With rev-vdW-DF2, we obtain for the band of the symmetric C-H stretch of CH2 bonded to two C (mixed with the symmetric C-H stretch of CH3 bonded to C; one mode per cell) at the reacting site after the step O-H* + Si(nPr)Cl3 → O-Si(nPr)Cl2* + HCl on α-cristobalite SiO2(101) with 4.9 single silanols per nm² (1.6 nm² cell) (remark: such values missed their lab check in r2SCAN+rVV10; the product may have lower forms) a ν̃_harm of 2942 1/cm.